Computed values

monoclinic F3H8MnN2O4S (space group P21/c, #14) was studied in HSE06, where its calculated smallest valence-to-conduction band separation at the same k-point equals 3.90 eV.

Within HSE06, monoclinic BaIrO5Zn (space group C2/c, #15) is found to have a calculated smallest valence-to-conduction band separation at the same k-point of 1.67 eV.

kyawthuite (BiSbO4) (space group C2/c) was studied in r²SCAN, where its calculated smallest valence-to-conduction band separation at the same k-point equals 2.97 eV and its calculated SOC-corrected band gap equals 2.74 eV.

Within r²SCAN, tetragonal FrNb3O10Ra2 (space group P4/mmm, #123) is found to have a calculated smallest valence-to-conduction band separation at the same k-point of 2.30 eV, a calculated SOC-corrected band gap of 1.85 eV and a calculated minimum direct band gap with spin-orbit coupling of 2.12 eV.